DFT results

DFT (r2SCAN) run on LiGeBO4 [No. 82] finished: ion-clamped dielectric constant = 2.87, ionic part of the relative permittivity = 3.41, RI = 1.69, optical birefringence = 0.011, optical reflectivity at photon energies below Eg = 0.066, clamped-ion polarisability = 6.41 Å³ per formula unit; vs observed: refractive index 1.6857 (at 589 nm, middle principal value)
r2SCAN with spin–orbit coupling run on tetragonal Ru2Ge3, electron carriers (remark: The undoped crystal's own electrons and holes change the coefficient by 10 μV/K or more up to 10¹⁹ per cm³ at 600 K and up to 10²⁰ at 900 K, and the second set's often at heavier doping and lower temperature too. Those values, of which some even have their sign reversed, hang on the gap, and on giving electrons and holes the same relaxation time. HSE06 gives these bands a gap of 0.78 eV) finished: Seebeck coefficient at 300 K and a carrier concentration of 1e+18 cm⁻³ = -661 μV K⁻¹, Seebeck coefficient at 300 K and a carrier concentration of 1e+19 cm⁻³ = -463 μV K⁻¹, Seebeck coefficient at 300 K and a carrier concentration of 1e+20 cm⁻³ = -270 μV K⁻¹, Seebeck coefficient at 300 K and a carrier concentration of 1e+21 cm⁻³ = -110 μV K⁻¹
r2SCAN+rVV10 run on Sr2GaSiP [No. 11], at 300 K finished: median mean free path Λ of thermal energy carriers = 25 nm, median group velocity of heat-carrying phonons = 2.2 km/s, median lifetime of the phonons responsible for heat conduction = 11 ps
r2SCAN+U and HSE06 run on Sr3Co2TaO9 [No. 5] finished: maximum longitudinal piezoelectric coefficient e33* = 1.96 C m⁻², piezoelectric coefficient d33 maximized over crystal orientation = 19.4 pC/N, largest shear piezoelectric modulus d = 86.1 pC/N, absolute value of the hydrostatic piezoelectric charge coefficient = 0.2 pC/N, effective g33 along the optimum direction = 42.6 mV m/N, maximum piezoelectric coupling k² for the thickness mode = 3.0 %
r2SCAN+rVV10 run on CdIn2Se4 [I-42m], at 600 K finished: κL = 2.0 W/(m K), lattice contribution to thermal conductivity in the isotopically pure limit = 2.0 W/(m K), lattice thermal conductivity κL for 100 nm grains = 1.5 W/(m K), phononic thermal diffusivity = 1.4 mm²/s, CV/V = 1.44 MJ/(m³ K), mode-heat-capacity-weighted average anharmonic linewidth as a percentage of frequency = 2.7
r2SCAN+U and HSE06 run on V4Mo2O13 [No. 1] finished: highest polar LO phonon frequency = 978 1/cm
r2SCAN+rVV10 run on Bi2Te3 [No. 160], at 300 K finished: lattice thermal conductivity along the a axis within a single 100 nm grain = 1.4 W/(m K), intragranular κ_lat along the b axis (grain size 100 nm) = 1.4 W/(m K), phonon thermal conductivity in the c direction inside one 100 nm grain = 0.31 W/(m K)
r2SCAN+rVV10 run on TeSe3O [No. 1] finished: ΔHf = -0.23 eV per atom